{"compound": "LiRuGa2", "space_group": "No. 225", "method": "DFT (r2SCAN)", "magnetic moment [μB/atom]": 0.0}
{"compound": "YCuSe2", "space_group": "No. 156", "system": "H interstitial defect", "method": "the study of a defect (r²SCAN, against HSE06's band edges)", "defect's formation energy in mid-gap, under the growth that favours it [eV]": 1.80, "formation energy of interstitial H⁺ at the valence-band top, from H2 gas [eV]": 1.11}